DFT results

Task: estimate the HSE12 result for NbW2Mo (F-43m).
Answer: calculated band gap 0.0 eV

Q: What does v2-sregTM give for a (110)-cut slab of Sr₂MgAu (slab thickness of about 8 Å, indexed in the ordered cell, Au atoms nearest the surface replaced with Pt)?
A: The calculated band gap is 0.0 eV.

Task: estimate the HSE06 result for a (100)-cut slab of PdAuAg (slab thickness of about 9 Å, indexed in the ordered cell, Ag atoms nearest the surface replaced with Mg).
Answer: calculated band gap 0.0 eV

Task: estimate the HSE03 result for orthorhombic Co₂Pt (Pnma).
Answer: calculated band gap 0.0 eV

Task: estimate the r2SCAN+rVV10 result for tetragonal Co₄Cu(101) surface (I4/m) (slab thickness = 8.9 Å).
Answer: calculated band gap 0.0 eV

Task: estimate the PBEsol+DMFT result for orthorhombic yttrium nickelate(100) surface (slab thickness = 11.0 Å).
Answer: calculated band gap 0.0 eV

Q: What does HSE06 give for cubic Co₁₁Pb₅ (Pm3̄m)?
A: The calculated band gap is 0.0 eV.

Q: What does HSE03 give for trigonal CaScCu₂Ge₂ (P3̄m1)?
A: The calculated band gap is 0.0 eV.

Q: What does HSEsol give for orthorhombic CoCrAs₂(100) surface (Pmn2₁) (slab thickness = 5.2 Å)?
A: The calculated band gap is 0.0 eV.

Q: What does HSEsol give for monoclinic In₈Se₃S (Cm)?
A: The calculated band gap is 0.0 eV.

Task: estimate the HSE06 result for a (001)-cut slab of ZrPdIn₂ (slab thickness of about 10 Å, indexed in the ordered cell, In atoms nearest the surface replaced with Tl).
Answer: calculated band gap 0.0 eV

Q: What does HSE06 give for rhombohedral CaCoNi₂Ga₄(112̄0) surface (R3̄m) (slab thickness = 8.0 Å)?
A: The calculated band gap is 0.0 eV.

Q: What does AM05+U+SOC give for cubic dicesium uranium hexabromide (Fm3̄m)?
A: The calculated band gap is 2.5 eV.

Task: estimate the HISS result for the (11-20) surface of GaAl2N2P (P3m1) (10.0 Å film).
Answer: calculated band gap 1.6 eV

Task: estimate the HSE06 result for FeAl3 (P42/mnm).
Answer: calculated band gap 0.7 eV

Q: What does r2SCAN give for the (100) surface of Al2BAs3 (I-4m2) (9.4 Å film)?
A: The calculated band gap is 0.3 eV.